Simulation summary

amorphous InGaZnO_x (In/Ga/Zn molar ratio 1/3/2), Zn atom (bonded to 4 O; 2.92 Å from the defect) at interstitial H (charge -1; as a hydroxyl; nearest metals Ga at 2.3 Å, Zn at 2.6 Å, Ga at 2.7 Å, Zn at 2.9 Å and Zn at 3.3 Å)
functional: HSE06 on r2SCAN geometries
remark: such values missed their lab check; a learned potential made the glass; metals trap two of the electrons, and in HSE06 such forms are almost never as stable as charge +1
C_Q(⁶⁷Zn): 16.4 MHz

interstitial O in a stack of monoclinic HfO2(010) between Mo(110) electrodes with 5.6 more O per nm², 6.4 Å from the electrode's outer plane at interface 1, in the monoclinic HfO2, 9.4×10¹³ per cm²
functional: LAK
remark: one site in one model; the defect moves or rebonds away from this site; includes a wider rearrangement of the stack; a lone defect's would differ; only one void was searched; not checked against measurements
E<sub>f</sub> at the electrode's E<sub>F</sub> (O<sub>2</sub> molecule reference): -2.09 eV

the gas-phase dissociative electron attachment e⁻ + RuO → Ru⁻ + O
functional: PBE0-D3(BJ)//ωB97X-D3(BJ)
remark: not checked against measurements; an atom's spin-orbit lowering may be too small
thermodynamic threshold energy at 0 K: 3.89 eV

the gas-phase reaction Te(OSiMe3)2 → Te(OSiMe3) + OSiMe3
functional: a collision-limit estimate on ωB97M(2)//PBE0-D3(BJ)
remark: not checked against measurements
common logarithm of an upper bound on the high-pressure-limit rate constant in s⁻¹ at 200 °C: -13.2
common logarithm of an upper bound on the high-pressure-limit rate constant in s⁻¹ at 300 °C: -7.3
common logarithm of an upper bound on the high-pressure-limit rate constant in s⁻¹ at 400 °C: -3.2